{"formula": "4H-SiC", "case": "scandium-for-silicon substitution neighboring a phosphorus-for-carbon substitution, 4H polytype, charge +1, spin 1/2, on the quasi-cubic site of C and the quasi-cubic site of Si, about Cs symmetry, nucleus: Si with 4 C at 1.84 to 1.94 Å, 1.91 Å from the atom with the most spin", "xc": "PBEsol on HSE06 geometries", "remark": "the isotropic part lacks core polarization", "²⁹Si Fermi contact term [MHz]": 10.6, "A_dip(²⁹Si) (A∥ = A_iso + 2A_dip) [MHz]": 0.24}
{"formula": "diamond cubic Si", "sg": "Fd-3m", "case": "interstitial sodium neighboring a substitutional gold atom, charge +1, spin 1/2, about Cs symmetry, nucleus: Si with 4 Si at 2.33 to 2.36 Å, 2.33 Å from the atom with the most spin, mean of 2 alike", "xc": "r²SCAN on HSE06 geometries", "remark": "the ground state is unsure; the isotropic part lacks core polarization", "²⁹Si Fermi contact term [MHz]": -9.85, "A_dip(²⁹Si) (A∥ = A_iso + 2A_dip) [MHz]": -3.94}